First-principles data

Tl2InGaSe4 (I-42m, #121) | GGA-PBEsol | formation energy referenced to the I4/mcm phases of TlInSe2 and TlGaSe2: 1.179 meV/atom